Simulation summary

Compound; System; Method; H 1s share of the extra electron's orbital in the relaxed anion [%]; Share of the extra electron's orbital in the relaxed anion that lies outside the free atoms' occupied shells [%]; Root-mean-square radius of the extra electron's orbital in the relaxed anion [Å]
gaseous W(CO)3(PH3); name: tricarbonyl(phosphine)tungsten; ωB97M-V//ωB97X-D3(BJ); 6; 18; 2.2